Computed values

Formula & System & Theory & Remark & Bond length F-Ir (to the surface) [Å] & Height above the adsorbate-free surface's top heavy atom [Å] \\
\hline
(111) surface of iridium with 25% of its fcc hollows occupied by oxygen in a 2×2 superstructure & F atom (bonded to Ir of the surface) of intact adsorbed ClF3, surface concentration Γ = 0.98 nm⁻² & r2SCAN+rVV10 & partly dissociated, with a bond stretched by over 18%; at best metastable, as a reacted form is lower & 2.06 & 0.8 \\